Crystal & Case & Method & Remark & Shortest distance from the molecule's N to the surface's Ru [Å] & Shortest distance from the molecule's O to the surface's Ru [Å] & Net Bader charge of the adsorbed molecule [e] \\
\hline
bare Ru(0001) slab & (3-aminopropyl)triethoxysilane adsorbed, 1.01 nm² supercell & r2SCAN+rVV10 & crowded by its periodic images & 2.25 & 2.33 & -0.05 \\